Calculated properties

TiB$_{2}$ in P6/mmm, Sn$_{i}$ migration | r2SCAN (remark: not checked against measurements; may not be converged with the cell's size; a lower path may be missing) | solution energy at the highest saddle (against bulk Sn): 17.64 eV
MoSi$_{2}$ in I4/mmm, Pd$_{i}$ migration | r2SCAN (remark: not checked against measurements; may not be converged with the cell's size) | solution energy at the highest saddle (against bulk Pd): 7.13 eV
W in Pm$\bar{3}$n, Mn$_{i}$ migration | RPBE on r2SCAN geometries (remark: not checked against measurements) | solution energy at the highest saddle (against bulk Mn): 5.59 eV
HfB2 in P6/mmm, Ni migration by the interstitial mechanism | r2SCAN (remark: not checked against measurements; may not be converged with the cell's size) | solution energy at the highest saddle (against bulk Ni): 8.10 eV